Calculated properties

- ordered Al0.25In0.75Br3 in C2, monoclinic, +2.4% biaxial strain parallel to (100), zero out-of-plane strain: HSE06+D3 mean distance to the nearest neighbour 2.620 Å, shortest distance from In to its first shell of neighbours 2.689 Å, longest distance from In to its first shell of neighbours 2.714 Å
- CdPbSTe in R3m, rhombohedral, (0001) biaxial strain, ε = -1.5%: HSE calculated band gap 0.54 eV
- Ca-Co compound CaCo5 in P6/mmm, hexagonal: GGA-PBEsol bulk modulus 146 GPa
- CF3I in Cmc21, orthorhombic, (010) biaxial strain, ε = -0.75%: rev-vdW-DF2 energy relative to the unstrained cell 0.141 meV/atom, mean in-plane stress, positive in tension -0.102 GPa
- U-Ir-Tl-In compound U4Ir4TlIn in P4/m, tetragonal, (001) biaxial strain, ε = +2.25%: r²SCAN (remark: doubtful) energy relative to the unstrained cell 10.41 meV/atom, mean in-plane stress, positive in tension 3.461 GPa
- La4CSeS in Imma: GGA-PBEsol density 5.740 g/cm³, mean distance to the nearest neighbour 2.735 Å, lattice constant a 7.922 Å, lattice constant b 11.60 Å, lattice constant c 8.544 Å, mean distance from the La site to its first shell of neighbours 2.835 Å
- CsIO2 in C2/c, monoclinic: MACE-MPA-0 (machine-learned potential) (remark: without LO-TO splitting) top optical phonon 633 cm-1
- ordered Mg0.25Hg0.75S in P-43m, cubic: r²SCAN energy of formation -0.58 eV/atom